| Formula | Symmetry | Functional | Remark | Mixing energy relative to K3Pb2Cl8 and Na3Pb2Cl8 in the P-1 structure [meV/atom] |
|---|---|---|---|---|
| KNa2Pb2Cl8 | P-1 | PBEsol+D3 | doubtful: it includes the strain energy of another functional's geometry | 15.85 |